DFT results

Formula	Case	Functional	Minimum Al–O_carboxyl bond distance [Å]	Longest bond distance between Al and a carboxyl O of the ligand [Å]	Al–OH distance [Å]	Minimum Al–O(H2O) bond distance [Å]	Longest Al–water bond distance [Å]
[Al(C₃H₂O₄)(OH)(H₂O)₃] (solvent: water)	octahedral, singlet, ligand bound by 2 carboxyl O; ligand, in any protonation state: malonate	B3LYP-D4/C-PCM with no outer waters	1.862	1.867	1.782	1.987	2.000